| Crystal | System | Theory | Remark | Quadrupole coupling C_Q of ⁶⁷Zn [MHz] | Field-gradient asymmetry η |
|---|---|---|---|---|---|
| InGaZnO4 (amorphous, low density, 4.75 g/cm³) | Zn atom (neighbours O at 1.84, 1.86 and 1.89 Å; nearest metal Zn at 2.71 Å; 2.8 Å from the defect) at an O vacancy (charge +2; the missing O was bonded to 1 Ga and 2 Zn; nearest metals Ga at 2.5 Å, Zn at 2.8 Å, Zn at 2.9 Å, In at 3.0 Å and Ga at 3.7 Å) | LAK on r2SCAN geometries | such values missed their lab check; a learned potential made the glass | 58.1 | 0.19 |